DFT results

- monoclinic TaMo2Si6 (No. 12), (100)-oriented surface, thickness t = 17.8 Å: r²SCAN work function Φ 4.89 eV
- cubic La6In2C (No. 225), Zn_In center, 1 in every 8 substituted: vdW-DF2 (remark: doubtful: it includes the strain energy of another functional's geometry) energy of substitution 0.83 eV
- tetragonal Ba3Mg2Zn (No. 123): GGA-PBEsol near-Fermi-level density of states (DOS, window half-width ≈ 0.4 eV) 0.915 states/eV per atom
- rhombohedral LaScBi2O6 (No. 146), N_O center (site 2 of 2), 1 in every 24 substituted: MACE-MPA-0 (machine-learned potential) energy of substitution 4.43 eV
- ZrMoWO8 (Cm): GGA-PBEsol electron effective mass m* 0.84 mₑ
- tetragonal Y4ScS5 (No. 139), Va_S[0] center (next to 1 Sc and 5 Y), 50-atom supercell, elemental reference states: r²SCAN defect formation energy 4.47 eV
- tetragonal AuAg2Sn (No. 123), Au_Ag[0] center, 32-atom host supercell: r²SCAN average nearest-neighbor outward relaxation at the defect site 0.006 Å, displacement d_max of the most displaced host atom 0.033 Å
- tetragonal IrCo (No. 141), Va_Ir[0] center, 36-atom host supercell: GGA-PBEsol average nearest-neighbor outward relaxation at the defect site -0.036 Å, displacement d_max of the most displaced host atom 0.050 Å
- SrCaPd2P2 (Pmm2): MACE-MPA-0 (machine-learned potential) mean atomic volume 21.1 Å^3/atom
- cubic SiN2 (No. 205), Ru_Si center, 25% Ru doping: HSE (remark: doubtful: the moment doesn't fit the electron count, so bands are partly filled on this k-mesh) calculated largest gap near E_F 2.163 eV, calculated HOMO-LUMO energy gap ΔE_HL 0.000 eV, total magnetic moment per cell 1.48 μ_B, largest local magnetic moment (spin contribution) 1.242 μ_B
- triclinic Zn12SiGe5O24 (No. 1): r²SCAN mean high-frequency relative permittivity 3.237, polarization-averaged long-wavelength refractive index 1.799
- tetragonal Cs2HgF4 (No. 139), (001)-oriented surface, thickness t = 21.4 Å: GGA-PBEsol electron affinity χ 3.00 eV